First-principles data

| Compound | Case | Functional | Remark | log10 k_fwd (k_fwd in s⁻¹, adsorbed reactant) at 250 °C |
|---|---|---|---|---|
| amorphous SiO2 with 4.1×10¹⁴ OH/cm² | reaction O-[C4H12NSi]* + Ru(dmpd)2 → O-Ru(dmpd)* + [C4H12NSi]dmpd (Ru(dmpd)2 = bis(2,4-dimethylpentadienyl)ruthenium) at a full inhibitor layer of bis(dimethylamino)dimethylsilane (bound by SiMe2(NMe2)2 + H* → SiC4H12N* + C2H7N; 2.1 per nm²), less one molecule per cell,, at a gas pressure of 10 Pa, in a 1.45 nm² simulation cell | transition-state theory on ωB97M-V//r2SCAN+rVV10 | not checked against measurements; from a constrained structure, not a true saddle; one patch of a glass that a learned potential made; the reference layer relaxed to a lower form; the slab has a lower form; with estimated vibrations | -30.5 |
| clean Ru(0001) | reaction Ru(tmm)(CO)3 → Ru(tmm)(CO)3* (between the inhibitors; Ru(tmm)(CO)3 = tricarbonyl(trimethylenemethane)ruthenium) at a full inhibitor layer of pivalic acid (bound by tBuCOOH → C5H9O2* + ½ H2; 3.8 per nm²), less one molecule per cell,, at a gas pressure of 10 Pa, in a 1.57 nm² simulation cell | transition-state theory on optB88-vdW//r2SCAN+rVV10 | not checked against measurements; from a constrained structure, not a true saddle; the inhibitors move aside, over an unknown barrier; the top may be a constrained point on the way into the layer; with estimated vibrations | 5.2 |